Calculated properties

Calculations on Ba7Zr(BO3)6 (R-3) with r²SCAN shifted to the HSE06 gap yield a direct-transition absorption onset at α = 1 × 10⁴ cm⁻¹ of 5.85 eV, a theoretical excess of the optical onset over the energy gap of 0.11 eV, a direct-transition absorption onset at α = 10 × 10⁴ cm⁻¹ of 6.01 eV, an optical absorption coefficient for vertical transitions at a wavelength of 589 nm of 0.00 per μm and an ideal solar cell efficiency for a 0.5 μm thick absorber with direct absorption only of 0.0 %.
Calculations on Li2NdDyO2Se2 (P4mm) with r2SCAN (remark: 4f levels left out) yield an energy above the ground-state hull of 14 meV atom⁻¹ and a crystallographic density D_x of 6.04 g/cm^3.